With optB88-vdW//rev-vdW-DF2, we obtain for RuCl₂(CO) adsorbed on the Ru(0001) surface precovered with 5.9 × 10^14 N atoms/cm² (1.02 nm² cell) (remark: the same calculation in rev-vdW-DF2 missed its lab check on clean surfaces; the layer rearranges into a higher form than its reference, and a lower one may exist) a formation energy (against Ru(s), CH4(g), H2O(g), HCl(g) and H2(g)) of 0.22 eV.